Simulation summary

With r²SCAN, we obtain for NbWVO$_6$ (Cm) (remark: doubtful: it includes the strain energy of another functional's geometry) a heat of formation of -2.46 eV atom⁻¹. With rigid-ion Morse (force field), we obtain for ilmenite-type SnMnO$_3$ (+1.5% shear strain between [11-20] and [0001]) (remark: not the ground state) an E(ε) − E(0) of 0.439 meV atom⁻¹ and a shear stress of 0.772 GPa. With GGA-PBE, we obtain for NiCoFe$_2$ (P4/mmm) (-0.75% biaxial strain in the (001) plane) a net magnetization of 1.98 μB per atom. Calculations on HfSnO4 (P2/c) (-3.6% biaxial strain in the (010) plane) with mBJ (remark: doubtful) yield a hole effective mass (harmonic mean over directions) of 3.342 m0. With r²SCAN, we obtain for ScCuNF (P3m1) a crystallographic density D$_x$ of 3.990 g cm⁻³, a ⟨d$_{NN}$⟩ of 1.952 Å, an a-axis length of 3.478 Å, a c lattice constant of 5.623 Å and an average Sc-site bond length (4 nearest neighbors) of 2.055 Å. With GGA-PBE, we obtain for Hf3NbO8 (P-4m2) (+2% biaxial strain in the (001) plane) (remark: doubtful: the average over energy may be far from the value at the Fermi level itself, and can even change the other way) a density of states within about 0.4 eV of the Fermi energy of 0.254 states/eV per atom. Calculations on an isolated sheet of W$_3$MoSe$_6$Te$_2$ (+2% uniaxial strain in its plane, at right angles to a shortest lattice vector) with r²SCAN (remark: doubtful) yield an E$_{vac}$ − E$_{CBM}$ of 3.49 eV. With MACE-MPA-0 (machine-learned potential), we obtain for Ni$_3$Cu$_3$Mn$_2$ (P-4m2) a lowest zone-center optical phonon frequency (negative if imaginary) of 125.7 cm⁻¹. With rVV10, we obtain for Ge$_2$Y$_2$Te$_5$ (P-3m1) a crystallographic density D$_x$ of 5.508 g cm⁻³, a ⟨d$_{NN}$⟩ of 3.032 Å, an a-axis length of 4.364 Å, a c lattice constant of 17.56 Å and an average Y-site bond length (6 nearest neighbors) of 3.122 Å. With DFT-LDA, we obtain for an isolated sheet of MoTe$_2$ (remark: without LO-TO splitting) a maximum zone-center phonon frequency (no LO-TO splitting) of 301 cm⁻¹. Calculations on NbHf$_5$N$_6$ (P-3m1) with r²SCAN yield a density of states within about 0.4 eV of the Fermi energy of 0.305 states/eV per atom. Calculations on paraelectric NbLiO$_3$ (R-3c) (-1.5% biaxial strain in the (0001) plane) with WC yield an E(ε) − E(0) of 4.282 meV atom⁻¹ and a mean in-plane stress σ$_∥$ (positive = tensile) of -4.323 GPa. Calculations on zinc-blende HgSe (F-43m) with GGA-PBEsol yield an a-axis length of 6.146 Å, a crystallographic density D$_x$ of 7.999 g cm⁻³, a ⟨d$_{NN}$⟩ of 2.661 Å, a minimum distance from Se to its nearest neighbors of 2.661 Å and a first-shell Se bond distance (max.) of 2.661 Å. As measured, it has a = 6.085 Å (tiemannite, synthetic, X-ray diffraction) and a density of 8.25 g/cm³ (300 K). Calculations on alpha-ThSi2-type SrSi$_2$ (+2.4% uniaxial strain along [001], other dimensions held) with GGA-PBE yield a density of states within about 0.2 eV of the Fermi energy of 0.312 states/eV per atom, an E(ε) − E(0) of 5.486 meV atom⁻¹ and a σ (uniaxial, tension positive) of 3.185 GPa. Calculations on NbTa$_5$N$_6$ (P-6) with SevenNet-0 (machine-learned potential) (remark: without LO-TO splitting) yield a maximum zone-center phonon frequency (no LO-TO splitting) of 607 cm⁻¹. Calculations on an isolated sheet of BiInSTe$_2$ with HSE06@PBE (remark: doubtful) yield an E$_{vac}$ − E$_{VBM}$ of 6.32 eV.